Computed values

Crystal; Symmetry; Case; Method; Remark; Result
monoclinic BiMgVO5; P21/c; Mo-on-vanadium substitution (Mo_V); r2SCAN with HSE06 band edges; further charges may be stable; "number of unpaired electrons in the +1 charge state 0.00; number of unpaired electrons in the 0 charge state 1"
orthorhombic Nb2O2(SO4)3; Pna21; O vacancy defect (v_O), site 4a at 0.12 0.65 0.23; r2SCAN with HSE06 band edges; -; "number of unpaired electrons in the +2 charge state 0.00; number of unpaired electrons in the +1 charge state 1; number of unpaired electrons in the 0 charge state 2"
monoclinic CdSO4·H2O; P21/c; N-on-O substitution (N_O), site 4e at 0.28 0.1 0.23; r2SCAN with HSE06 band edges; -; "number of unpaired electrons in the +1 charge state 0.00; number of unpaired electrons in the 0 charge state 1; number of unpaired electrons in the -1 charge state 0.00"
monoclinic YCo3O6; C2/m; H interstitial (H_i); r2SCAN with HSE06 band edges; -; "number of unpaired electrons in the +1 charge state 0.00; number of unpaired electrons in the 0 charge state 1; number of unpaired electrons in the -1 charge state 0.00"
BaSi2-type BaGe2; -; Sb-on-Ge substitution (Sb_Ge), site 4c at 0.42 0.25 0.59; r2SCAN with HSE06 band edges; -; "number of unpaired electrons in the +1 charge state 0.00; number of unpaired electrons in the 0 charge state 1"
tetragonal MgSnP2; I-42d; Co-on-Sn substitution (Co_Sn); r2SCAN with HSE06 band edges; -; "number of unpaired electrons in the +1 charge state 0.00; number of unpaired electrons in the 0 charge state 1; number of unpaired electrons in the -2 charge state 3"
rhombohedral LiTbSe2; R-3m; N-on-Se substitution (N_Se); r2SCAN with HSE06 band edges; further charges may be stable; "number of unpaired electrons in the 0 charge state 1; number of unpaired electrons in the -1 charge state 0.00"
wurtzite-derived Mg2SbN3; Cmc21; W on Sb's site; r2SCAN with HSE06 band edges; further charges may be stable; "number of unpaired electrons in the +1 charge state 0.00; number of unpaired electrons in the 0 charge state 1"
CuGa2AsTe2; I-4m2; As vacancy; r2SCAN+rVV10 with HSE06 band edges; -; "number of unpaired electrons in the +1 charge state 0.00; number of unpaired electrons in the -1 charge state 0.00; number of unpaired electrons in the -2 charge state 1; number of unpaired electrons in the -3 charge state 0.00"
Ba3Al2F12; Pnnm; interstitial F; r2SCAN with HSE06 band edges; -; "number of unpaired electrons in the +1 charge state 0.00; number of unpaired electrons in the 0 charge state 1; number of unpaired electrons in the -1 charge state 0.00"
anatase TiO2; I41/amd; interstitial Mo; r2SCAN with HSE06 band edges; further charges may be stable; "number of unpaired electrons in the +6 charge state 0.00; number of unpaired electrons in the +5 charge state 1; number of unpaired electrons in the +4 charge state 2; number of unpaired electrons in the +3 charge state 1"
orthorhombic ZrO2; Pca21; C-on-O substitution (C_O), site 4a at 0.13 0.43 0.36; r2SCAN with HSE06 band edges; further charges may be stable; "number of unpaired electrons in the +4 charge state 0.00; number of unpaired electrons in the +3 charge state 1; number of unpaired electrons in the +2 charge state 0.00; number of unpaired electrons in the +1 charge state 1; number of unpaired electrons in the -1 charge state 1; number of unpaired electrons in the -2 charge state 0.00"
monoclinic Ho2Si4CN6; P21/c; N-on-Si antisite defect (N_Si), site 4e at 0.5 0.52 0.25; r2SCAN with HSE06 band edges; further charges may be stable; "number of unpaired electrons in the +1 charge state 0.00; number of unpaired electrons in the 0 charge state 1; number of unpaired electrons in the -1 charge state 0.00"
orthorhombic Sr2ScGaS5; Cmc21; F-on-S substitution (F_S), site 4a at 0 0.35 0.68; r2SCAN with HSE06 band edges; further charges may be stable; "number of unpaired electrons in the +1 charge state 0.00; number of unpaired electrons in the 0 charge state 1"
tetragonal TiSn2O4; P42/mbc; Nb-on-Ti substitution (Nb_Ti); r2SCAN with HSE06 band edges; -; "number of unpaired electrons in the +1 charge state 0.00; number of unpaired electrons in the 0 charge state 1; number of unpaired electrons in the -1 charge state 0.00"
monoclinic ZrMo2O8; C2/m; Nb-on-Zr substitution (Nb_Zr); r2SCAN+rVV10 with HSE06 band edges; -; "number of unpaired electrons in the +1 charge state 0.00; number of unpaired electrons in the 0 charge state 1; number of unpaired electrons in the -1 charge state 2"
rhombohedral Sc2(CN2)3; R-3c; Sc vacancy defect (v_Sc); r2SCAN with HSE06 band edges; -; "number of unpaired electrons in the -1 charge state 0.00; number of unpaired electrons in the -2 charge state 1; number of unpaired electrons in the -3 charge state 0.00"
rhombohedral TlCd(NO2)3; R3; Tl interstitial (Tl_i); r2SCAN with HSE06 band edges; -; "number of unpaired electrons in the +1 charge state 0.00; number of unpaired electrons in the 0 charge state 1"
orthorhombic ordered Mg0.5Zn0.5S; Pmc21; Fe-on-Mg substitution (Fe_Mg); r2SCAN with HSE06 band edges; -; "number of unpaired electrons in the +1 charge state 5; number of unpaired electrons in the 0 charge state 4; number of unpaired electrons in the -1 charge state 3"
monoclinic GeP; C2/m; Se on P's site, site 4i at 0.04 0 0.33; r2SCAN+rVV10 with HSE06 band edges; -; "number of unpaired electrons in the +1 charge state 0.00; number of unpaired electrons in the 0 charge state 1"
γ-GaSe; -; Se vacancy defect (v_Se), site 3a at 0 0 0.48; r2SCAN+rVV10 with HSE06 band edges; -; "number of unpaired electrons in the 0 charge state 0.00; number of unpaired electrons in the -1 charge state 1; number of unpaired electrons in the -2 charge state 0.00"
monoclinic ordered Ga0.25Al0.75N; Cm; Mg-on-Ga substitution (Mg_Ga); r2SCAN with HSE06 band edges; further charges may be stable; "number of unpaired electrons in the 0 charge state 1; number of unpaired electrons in the -1 charge state 0.00"
tetragonal ordered Mg0.5Cd0.25Zn0.25S; I-42m; Cd vacancy defect (v_Cd); r2SCAN with HSE06 band edges; -; "number of unpaired electrons in the +2 charge state 0.00; number of unpaired electrons in the -1 charge state 1; number of unpaired electrons in the -2 charge state 0.00"
chalcopyrite MgSiAs2; I-42d; As on Si's site; r2SCAN with HSE06 band edges; -; "number of unpaired electrons in the +1 charge state 0.00; number of unpaired electrons in the 0 charge state 1; number of unpaired electrons in the -1 charge state 0.00"